Simulation summary

formula, system, functional, remark, result
bare (10-10) face of AlN, "surface Al atom (bonded to 3 N, and to F of the adsorbate; 0.1 Å above the adsorbate-free surface's top heavy atom; one of 2 alike) beside reacted BF3 (split into BF2 (on Al and N) and F (on Al)), surface coverage 1.08 nm⁻²", HSE06 ΔSCF on r2SCAN+rVV10 geometries, "its lab check passed, but had no case like this; its calibration, in a metal, may not carry over; other products may be lower", "Al 2p3/2 binding energy (referenced to the vacuum level of the adsorbate-free surface, calibrated to one measured line) 78.37 eV"
pristine aluminum (111) substrate, "surface Al atom (bonded to 7 Al, and to N and O of the adsorbate; 0.3 Å above the adsorbate-free surface's top heavy atom) beside reacted NO (split into N (on Al) and O (on Al)), surface coverage 0.91 nm⁻²", PBEsol ΔSCF on r2SCAN+rVV10 geometries, "its lab check passed, but had no case like this; other products may be lower", "Al 2p3/2 BE (vs. E_F, one-point calibration to experiment) 73.15 eV; Al 2p3/2 binding energy shift relative to the substrate peak 0.51 eV"